DFT results

1. amorphous SiO2 of ordinary density, built by bond switching, one H2O molecule, at one cell's bottleneck, in a ring of 8 Si and 8 O atoms, centred 1.98 Å from the nearest atom of the undisturbed glass, closest contact H to O 1.60 Å: r2SCAN+rVV10 (remark: the glass is a bond-switching model) length of the hop over the barrier 3.9 Å, largest net move of an atom of the glass in the hop over the barrier 0.7 Å, barrier of that single hop from its shallower side (at coarser settings) 0.43 eV, barrier of that single hop from its deeper side (at coarser settings) 0.87 eV
2. amorphous hydrogenated carbon (a-C:H) containing 36 at.% hydrogen (C96H54 model), one Xe atom, closest guest–host pair Xe···H at 2.22 Å, in one cell's bottleneck centred 1.63 Å from the nearest atom of the glass without the guest: r2SCAN+rVV10 (remark: the glass is a bond-switching model) length of the hop over the barrier 5.6 Å, largest net move of an atom of the glass in the hop over the barrier 0.7 Å, barrier of that single hop from its shallower side (at coarser settings) 2.48 eV, barrier of that single hop from its deeper side (at coarser settings) 4.16 eV
3. Si2N2O (amorphous), one N2 molecule, bottleneck of one simulation cell, ring of 8 Si + 6 N + 2 O, centred 1.54 Å from the closest atom of the pristine glass, closest contact N···O 2.27 Å: r2SCAN+rVV10 (remark: a learned potential made the glass; for the intact gas, which may also react with the glass) length of the hop over the barrier 4.5 Å, largest net move of an atom of the glass in the hop over the barrier 0.3 Å, barrier of that single hop from its shallower side (at coarser settings) 1.75 eV, barrier of that single hop from its deeper side (at coarser settings) 3.75 eV